| compound | symmetry | case | functional | remark | result |
|---|---|---|---|---|---|
| α-quartz SiO2 | P3221 | C on Si's site next to interstitial Cu, charge +2, spin 1/2, about C1 symmetry, nucleus: O with 2 Si at 1.65 to 1.68 Å and 1 Cu at 2.14 Å, 2.14 Å from the atom with the most spin | HSE06 hybrid DFT | - | isotropic ¹⁷O hyperfine coupling a -40.8 MHz; axial ¹⁷O hyperfine coupling b (A∥ = a + 2b) -12.1 MHz; quadrupole coupling eQVzz/h of ¹⁷O 4.56 MHz; field-gradient asymmetry η 0.82; net spin on the atom (in its Voronoi cell) 0.063 electrons; net s spin on the atom (in its PAW sphere) 0.005 electrons |
| a-SiOCN containing 11 at.% H (Si₄₀O₄₀N₁₈C₁₀H₁₄ cell) | - | reaction Si-N + H2 → Si-H + H-N of one molecule with one Si-N bond, at one 1.71 Å bond picked as typical, with the attacked Si bonded to 1 O and 3 N, and the leaving N to 3 Si at angles of 117° and 135° to the bond | transition-state theory on r²SCAN+rVV10 | not checked against measurements; the glass is a bond-switching model; may be several orders of magnitude too high; the attacked bond doesn't fully break; a higher saddle may lie on the way; no tunnelling or back reaction | log10 of the rate constant in s⁻¹ (once the molecule is beside the bond, 25 °C) -7.7; log10 of the rate per bond in s⁻¹ (in equilibrium with the gas at 1 bar, 25 °C) -41.3 |
| Fe–Mo pair (neutral atoms, isolated) | - | lowest electronic state found, spin-unrestricted | scalar-relativistic PBE0 | unlike r2SCAN's | net number of unpaired spins (1.1 Å apart) 2 |
| P21/c monoclinic ZrO₂ with 3.12% La and 3.12% Al cation-site substitution and 1.56% compensating O-site vacancies | - | stress-free, one quasi-random Zr30LaAlO63 cell | r2SCAN meta-GGA | not checked against measurements | mean optical permittivity 4.79 |